Calculated properties

GGA-PBEsol gives hexagonal ordered Sc0.75Al0.25N (P-6m2) a V/N of 12 Å³/atom. r²SCAN predicts that 4H-Ge (biaxially strained by -1.5% in the (10-10) plane) has a lowest optical phonon frequency at Γ (imaginary shown as negative) of 49.80 cm-1. r²SCAN gives rhombohedral Ni3SO6 (R3) (ferromagnetic (10-10) planes stacked antiferromagnetically) (remark: doubtful: it includes the strain energy of another functional's geometry) a total energy relative to the FM-initialised calculation of 26.93 meV per Ni atom. PBE+D3(BJ) gives hexagonal AlBNAs (P-6m2) (at a pressure of 4.5 GPa) a V/N of 13 Å³/atom.